According to r²SCAN+rVV10, the reaction Si-O + HF → Si-F + H-O of one molecule with one Si-O bond in H-free a-SiO_xC_y with 9 at.% C (cell composition Si<sub>42</sub>C<sub>10</sub>O<sub>64</sub>) (at one 1.67 Å bond picked for a low transition state, with the attacked Si bonded to 4 O, and the leaving O to 2 Si at an angle of 133° to the bond) (remark: barely checked against measurements; the glass is a bond-switching model; probably about 0.2 eV too low, to judge by coupled cluster on molecules) has a saddle-point energy (isolated molecule + pristine glass taken as zero) of 0.06 eV and a barrier height from the molecule's lowest-energy configuration adjacent to the bond of 0.61 eV.
According to ωB97M-V/SMD//B3LYP-D4 with 12 explicit outer waters, [Sr(C<sub>6</sub>H<sub>5</sub>O<sub>7</sub>)(H<sub>2</sub>O)<sub>5</sub>]⁻ in aqueous solution (dodecahedral, singlet, ligand bound by 1 alcohol OH and 2 carboxyl O, protonated at coordinated alcohol O; ligand, in any protonation state: citrate) has a total intrinsic atomic orbital (IAO) charge on the outer waters of -0.25 e.
According to DD-PBE0 on r²SCAN geometries, an extra Cu atom in phosphosilicate glass with one P to eight Si (charge 0, mean over cells' lowest sites) (remark: not checked against measurements; the glass is a bond-switching model) has a solution energy relative to an isolated Cu atom of -0.15 eV.
According to r²SCAN+rVV10, the reaction C6H13S* + H2 → HexSH + H* at a full inhibitor layer of hexanethiol (bound by HexSH → C6H13S* + ½ H2; 6.1 per nm²) on pristine Cu(111) (1.48 nm² cell) (remark: this method missed its lab check on layers' densities and losses; a higher saddle may lie on the way) has an E<sub>TS</sub> − E(separated reactants) of 1.19 eV and a greatest barrier out of a local minimum on the reaction path of 0.84 eV.
According to r2SCAN meta-GGA, a Ga dangling bond (backed by three N) with Si in place of the Ga near the interface of SiO2 on the polar faces of GaN (0.6 Å into the GaN from interface 1, the Ga face, (0001), of GaN against SiO2) (remark: one site in one model; not checked against measurements) has a passivation reaction energy (negative if exothermic) exchanging atoms with Si and α-Ga (Fermi level at mid-gap of GaN) of -0.20 eV.
At the DD-r²SCAN level, Cd on Si's site in zinc-blende SiGe (F-43m) (an ordered alloy, in its lowest form at each charge) (remark: not checked against measurements) shows an algebraically smallest eigenvalue of P<sub>ij</sub>, the elastic dipole tensor, in the -1 charge state with E<sub>F</sub> at the valence-band edge (positive if the crystal expands) of 1.1 eV, a middle eigenvalue of the elastic dipole tensor, charge state -1, E<sub>F</sub> at the valence band maximum (positive for lattice expansion) of 8.6 eV and a highest principal component of the elastic dipole tensor, P<sub>max</sub> (charge state -1, Fermi level at the valence band maximum, positive for expansion of the host) of 8.6 eV.
According to ωB97M-V//ωB97X-D3(BJ), the gas-phase dissociative ionization e⁻ + MoF5(NHMe) → MoF5 + NHMe⁺ (rearranged) + 2 e⁻ (remark: not checked against measurements) has an E<sub>th</sub> (thermochemical, 0 K) of 7.92 eV.
According to PBE0-D3(BJ)//ωB97X-D3(BJ), the SiCl(NCO) + Cl⁺ + 2e⁻ channel in the electron ionization of gas-phase SiCl<sub>2</sub>(NCO) (remark: not checked against measurements) has an E<sub>th</sub> (thermochemical, 0 K) of 16.01 eV.
At the rev-vdW-DF2//r²SCAN+rVV10 level, hexafluoroacetylacetone (enol) adsorbed on pristine W(110) (1.13 nm² cell) (remark: this method missed its lab check on desorption) shows a molecular adsorption energy (negative if bound) of -3.19 eV.
At the ωB97M-V//ωB97X-D3(BJ) level, the unimolecular decomposition ZnF(NH<sub>2</sub>)⁻ → F⁻ + Zn(NH<sub>2</sub>) in vacuum (remark: not checked against measurements) shows a dissociation energy at 0 K of 2.30 eV.
At the r²SCAN + transition-state theory with r²SCAN vibrations level, LaSi<sub>2</sub> (I4<sub>1</sub>/amd) (0.2 at.% excess Si) (remark: this method missed its lab check on diffusion in compounds; leaves out a mechanism that could be faster; a lower path may exist) shows a diffusion activation energy Q of Si in the c direction at 300 °C (net atomic transport, not tracer) of 1.78 eV, a log10 of the mass-transport (non-tracer) diffusion coefficient of Si along the c axis in cm²/s at 100 °C of -24.8, a log10 of the mass-transport (non-tracer) diffusion coefficient of Si along the c axis in cm²/s at 300 °C of -16.4, a log10 of the mass-transport (non-tracer) diffusion coefficient of Si along the c axis in cm²/s at 400 °C of -14.1, a D<sub>0</sub>,c(Si), net-transport diffusivity, not tracer of 0.2 cm²/s and an activation volume for net-transport (non-tracer) diffusion of Si along the c axis of 0.92 atomic volumes.
According to PBE0-D3(BJ)//ωB97X-D3(BJ), the gas-phase dissociative ionization e⁻ + NiH(acac) → Ni(acac)⁺ + H + 2 e⁻ (acac: acetylacetonato) (remark: not checked against measurements) has an E<sub>th</sub> (thermochemical, 0 K) of 9.47 eV.